First-principles data

Formula, Symmetry, Theory, ρ [g/cm^3], Average nearest-neighbor distance [Å], a-axis length [Å], Lattice constant c [Å], Ni-site bond length averaged over the 8 nearest neighbours [Å]
rhombohedral Ni3Ge4, No. 166, r2SCAN, 7.727, 2.393, 3.748, 24.73, 2.437